1. NiSi2 (space group Fm-3m), (110) surface, 11.5 Å film: DFT (PBEsol) average DOS within approximately ±0.2 eV of the Fermi level 0.265 states/eV per atom
2. ordered Mg$_{0.5}$Zn$_{0.5}$O(11$\bar{2}$0) surface (space group P3m1), 6.5 Å film: DFT (PBEsol) ionization potential 5.8 eV
3. AuPS$_4$ (space group I$\bar{4}$): DFT (r2SCAN) (remark: doubtful: it includes the strain energy of another functional's geometry) enthalpy of formation -0.1 eV/atom
4. PtS$_2$ (space group P$\bar{3}$m1), neutral antisite S on the Pt sublattice, 27-atom cell: PBE+D3(BJ) mean radial displacement of the defect's first coordination shell (positive outward) 0.090 Å, max. displacement of host atoms 0.097 Å
5. Ti7C2N5 (space group C2/m), (100) surface, 9.4 Å film: DFT (PBE) average DOS within approximately ±0.2 eV of the Fermi level 0.336 states/eV per atom
6. ordered Cd$_{0.5}$Zn$_{0.5}$Br$_2$ (space group C2/m): PBE+D3(BJ) V/N 27 Å³/atom
7. ZrSnS4 (space group P2/m), sheet, 1 layer: PBE+D3(BJ) hole effective mass m$_h$* harmonically averaged over directions 0.332 m₀
8. LuSiGeNbO$_8$ (space group I$\bar{4}$m2): DFT (PBE) bulk elastic modulus 191 GPa